Crystal & Space group & Theory & Frequency ω of the strongest infrared-active mode [cm⁻¹] & Integrated IR intensity (strongest peak) [km/mol] & Total IR intensity [km/mol] & Maximum polar-mode LO frequency ωLO [cm⁻¹] \\
\hline
monoclinic MgTi₂O₅ (magnesium dititanate) & P2₁, monoclinic & r²SCAN & 464 & 708 & 11467 & 897 \\
orthorhombic Sr₂PN₃ & Cmce, orthorhombic & r²SCAN & 482 & 1303 & 7347 & 1015 \\